First-principles data

We ran r2SCAN+rVV10 on trigonal InMgNaCl₆ (No. 163) and found that its electrons per atom (filled shells, In 5s) is 0.8, its band centre from the valence band top (filled shells, In 5s) is -5.92 eV, its electrons per atom (filled shells, In 5p) is 1.4, its electrons per atom (filled shells, Cl 3p) is 5.6 and its band centre from the valence band top (filled shells, Cl 3p) is -1.28 eV.